{"formula": "Cu3 Sr3 Zn8", "sg": "Immm, No. 71", "xc": "SevenNet-l3i5 (machine-learned potential)", "bulk elastic modulus [GPa]": 46}
{"formula": "SrAu2SnSeS3", "sg": "P1", "xc": "HSE06 hybrid DFT", "computed bandgap energy [eV]": 1.48}
{"formula": "(110)-oriented Hg1 S1 surface", "sg": "P4_2/mnm, No. 136", "case": "film 12.7 angstroms in thickness", "xc": "GGA-PBEsol", "specific surface energy [J m-2]": 0.25}
{"formula": "Sb5 Se1 Y6", "sg": "C2/m, No. 12", "case": "neutral nitrogen at an interstitial site, supercell of 36 atoms", "xc": "GGA-PBEsol", "density of states N(E) averaged over approximately E_F ± 0.4 eV [states/eV per atom]": 0.208}
{"formula": "Mg2Al3GaS4Se4", "sg": "P1", "xc": "r2SCAN meta-GGA", "V/N [Å³ per atom]": 23.9}
{"formula": "BaPb3", "sg": "R-3m", "case": "(0001) surface, 5.7 Å film", "xc": "GGA-PBEsol", "specific surface energy [J m-2]": 0.39}
{"formula": "Cr3 Ga2 Mn1", "sg": "P4mm, No. 99", "case": "neutral gallium antisite on the manganese site, 24-atom host supercell, chemical potentials taken from the elemental phases", "xc": "MACE-MPA-0 (machine-learned potential)", "formation energy E_f [eV]": 1.24}
{"formula": "Au2 Bi1 In3 Pd10", "sg": "Pmmm, No. 47", "xc": "r2SCAN meta-GGA", "remark": "doubtful", "density of states N(E) averaged over approximately E_F ± 0.4 eV [states/eV per atom]": 0.306}
{"formula": "Co1 Ir1 Mn2 Ni5", "sg": "Cm, No. 8", "xc": "r2SCAN meta-GGA", "total magnetic moment per atom [μB/atom]": 1.46}
{"formula": "Cs2 La2 S1 Se1 Te2", "sg": "Pm, No. 6", "xc": "HSE06 hybrid DFT", "computed bandgap energy [eV]": 2.33}
{"formula": "Ca2 Co1 N1 Pt1", "sg": "P4/mmm, No. 123", "case": "neutral cobalt vacancy, supercell of 30 atoms", "xc": "r2SCAN meta-GGA", "remark": "doubtful", "mean outward NN displacement Δr around the defect [angstrom]": -0.042, "maximum change in position of a host atom [angstrom]": 0.062}
{"formula": "Co1 Sc2 Si2", "sg": "C2/m, No. 12", "xc": "HSE06 hybrid DFT", "computed bandgap energy [eV]": 0.00}